When ordered Ga₀.₁₂₅Al₀.₈₇₅ in No. 65 (-3% uniaxial deformation along [010], cell otherwise fixed) is calculated with PBEsol (remark: doubtful: the k-mesh, or the interpolation on it, may be too coarse), the ΔE vs. the undeformed cell is 6.547 meV/atom and the stress along the uniaxial loading direction (positive for tension) is -4.737 GPa. When SnSi6C7 in R3m (-2.4% uniaxial strain along [0001]) is calculated with PET-MAD-S 1.6+D3(BJ) (machine-learned potential), the ΔE vs. the undeformed cell is 9.813 meV/atom and the stress along the uniaxial loading direction (positive for tension) is -11.96 GPa. We ran PET-MAD-S 1.6 (machine-learned potential) on ZrTiO4 in Pmma (-4.5% biaxial strain in the (001) plane) and found that its ΔE vs. the undeformed cell is 43.15 meV/atom and its ⟨σ∥⟩ (tension positive) is -11.97 GPa. We ran PET-OMat-S (machine-learned potential) on ordered Hf₀.₄Zr₀.₂Ti₀.₄N in No. 139 (biaxially strained by +1.5% in the (001) plane, cell otherwise fixed) and found that its ΔE vs. the undeformed cell is 9.445 meV/atom and its ⟨σ∥⟩ (tension positive) is 8.694 GPa. We ran EAM (force field) on Al2Cu in P-3m1 (-1.2% biaxial strain in the (0001) plane) and found that its ΔE vs. the undeformed cell is 3.573 meV/atom and its ⟨σ∥⟩ (tension positive) is -3.604 GPa. When Hg2SeTe in P3m1 (+3% uniaxial strain along [11-20], other dimensions held) is calculated with PBEsol, the ΔE vs. the undeformed cell is 5.411 meV/atom and the stress along the uniaxial loading direction (positive for tension) is 1.801 GPa. We ran PET-OMat-S (machine-learned potential) on Ti2AgCu in P4mm (+0.75% biaxial strain in the (001) plane) and found that its ΔE vs. the undeformed cell is 0.684 meV/atom and its ⟨σ∥⟩ (tension positive) is 0.944 GPa. When Hf₂TiNbN₄ in No. 65 (+0.5% isotropic strain within the (001) plane) is calculated with SevenNet-0 (machine-learned potential), the ΔE vs. the undeformed cell is 0.671 meV/atom and the ⟨σ∥⟩ (tension positive) is 1.937 GPa. When Au₅CuSn₆ in No. 164 (+0.8% isotropic strain within the (0001) plane) is calculated with SevenNet-l3i5 (machine-learned potential), the ΔE vs. the undeformed cell is 0.677 meV/atom and the ⟨σ∥⟩ (tension positive) is 0.581 GPa. When IrMoO₅ in No. 38 (biaxially strained by +3.6% in the (001) plane, cell otherwise fixed) is calculated with MACE-MPA-0 (machine-learned potential), the ΔE vs. the undeformed cell is 42.86 meV/atom and the ⟨σ∥⟩ (tension positive) is 12.77 GPa. When marcasite-type ruthenium diantimonide in No. 58 (-2% isotropic strain within the (001) plane) is calculated with rev-vdW-DF2, the ΔE vs. the undeformed cell is 17.10 meV/atom and the ⟨σ∥⟩ (tension positive) is -6.305 GPa. We ran PBEsol on ordered Al₀.₇₅In₀.₂₅N in No. 139 (under uniaxial strain of -1.2% in the [001] direction) and found that its ΔE vs. the undeformed cell is 1.470 meV/atom and its stress along the uniaxial loading direction (positive for tension) is -4.096 GPa. When ordered Ge₀.₂₅Si₀.₇₅O₂ in No. 5 (biaxially strained by +4.5% in the (001) plane, cell otherwise fixed) is calculated with PET-MAD-S 1.6 (machine-learned potential), the ΔE vs. the undeformed cell is 9.907 meV/atom and the ⟨σ∥⟩ (tension positive) is 2.286 GPa. When ordered Ga₀.₅Al₀.₅N in No. 156 (biaxially strained by +3% in the (0001) plane, cell otherwise fixed) is calculated with PBE, the ΔE vs. the undeformed cell is 27.02 meV/atom and the ⟨σ∥⟩ (tension positive) is 12.22 GPa. When MgZn3Te4 in Amm2 (+0.75% biaxial strain in the (001) plane) is calculated with PBEsol, the ΔE vs. the undeformed cell is 0.398 meV/atom and the ⟨σ∥⟩ (tension positive) is 0.472 GPa. We ran MACE-MPA-0+D3(BJ) (machine-learned potential) on WMoSe2Te2 in P-6m2 (+2.4% biaxial strain in the (0001) plane, other dimensions held) and found that its ΔE vs. the undeformed cell is 14.36 meV/atom and its ⟨σ∥⟩ (tension positive) is 4.184 GPa. We ran PET-MAD-S 1.6 (machine-learned potential) on In2Ga2AlAs5 in R3m (+3.6% shear strain between [11-20] and [1-100]) and found that its ΔE vs. the undeformed cell is 3.631 meV/atom and its shear component of the stress tensor is 1.287 GPa. When CsNiCl3-type cesium cadmium bromide (under uniaxial strain of -1% in the [112̄0] direction) is calculated with PBE, the ΔE vs. the undeformed cell is 0.192 meV/atom and the stress along the uniaxial loading direction (positive for tension) is -0.164 GPa. When TaMoIn₆ in No. 123 (+0.5% isotropic strain within the (100) plane) is calculated with SevenNet-l3i5 (machine-learned potential), the ΔE vs. the undeformed cell is 0.120 meV/atom and the ⟨σ∥⟩ (tension positive) is 0.178 GPa. When sodium lanthanum titanate (NaLaTi₂O₆) in No. 121 (+2.4% isotropic strain within the (100) plane) is calculated with PBEsol, the ΔE vs. the undeformed cell is 13.87 meV/atom and the ⟨σ∥⟩ (tension positive) is 7.845 GPa. We ran r2SCAN on SrLuCuS3 in Cmcm (+3% biaxial strain in the (001) plane) and found that its ΔE vs. the undeformed cell is 15.34 meV/atom and its ⟨σ∥⟩ (tension positive) is 3.871 GPa. We ran SevenNet-0 (machine-learned potential) on MgZn2O3 in Imm2 (+2.4% uniaxial strain along [001]) and found that its ΔE vs. the undeformed cell is 1.259 meV/atom and its stress along the uniaxial loading direction (positive for tension) is 1.423 GPa. When alumina (Al₂O₃) in No. 160 (under uniaxial strain of -1.2% in the [0001] direction) is calculated with PET-MAD-S 1.6+D3(BJ) (machine-learned potential), the ΔE vs. the undeformed cell is 1.587 meV/atom and the stress along the uniaxial loading direction (positive for tension) is -4.820 GPa. When gallium selenide (GaSe) in No. 187 (under uniaxial strain of -1.2% in the [112̄0] direction) is calculated with PET-OMAD-S+D3(BJ) (machine-learned potential), the ΔE vs. the undeformed cell is 0.936 meV/atom and the stress along the uniaxial loading direction (positive for tension) is -1.097 GPa. When ordered ZnS₀.₅Te₀.₅ in No. 156 (-0.75% isotropic strain within the (112̄0) plane) is calculated with Stillinger-Weber (force field), the ΔE vs. the undeformed cell is 1.249 meV/atom and the ⟨σ∥⟩ (tension positive) is -1.100 GPa. We ran MACE-MPA-0 (machine-learned potential) on Mo₅B₂Si in No. 140 (-2.4% isotropic strain within the (001) plane) and found that its ΔE vs. the undeformed cell is 25.40 meV/atom and its ⟨σ∥⟩ (tension positive) is -13.89 GPa. We ran r2SCAN on yttrium orthoaluminate (YAlO₃) in No. 155 (under uniaxial strain of -1.2% in the [11̄00] direction) and found that its ΔE vs. the undeformed cell is 1.232 meV/atom and its stress along the uniaxial loading direction (positive for tension) is -2.897 GPa. When a two-dimensional crystal of Mo₂ReS₃Se₃ (under an in-plane biaxial strain of +0.75%) is calculated with PET-MAD-S 1.6 (machine-learned potential), the ΔE vs. the undeformed cell is 1.542 meV/atom and the average in-plane stress (tensile positive) is 1.056 N/m. When PtHgO2 in P21/c (+2% uniaxial strain along [010]) is calculated with PBEsol, the ΔE vs. the undeformed cell is 0.606 meV/atom and the stress along the uniaxial loading direction (positive for tension) is 0.732 GPa. When titanium dioxide (anatase) (under uniaxial strain of -2.25% in the [001] direction) is calculated with PET-OMat-S (machine-learned potential), the ΔE vs. the undeformed cell is 2.137 meV/atom and the stress along the uniaxial loading direction (positive for tension) is -2.587 GPa. We ran EAM (force field) on Fe₃Ni₂ in No. 123 (+0.75% isotropic strain within the (100) plane) and found that its ΔE vs. the undeformed cell is 1.065 meV/atom and its ⟨σ∥⟩ (tension positive) is 1.985 GPa. We ran PBEsol on ordered Ge₀.₈Si₀.₂ in No. 74 (-3% isotropic strain within the (001) plane) (remark: doubtful) and found that its ΔE vs. the undeformed cell is 18.64 meV/atom.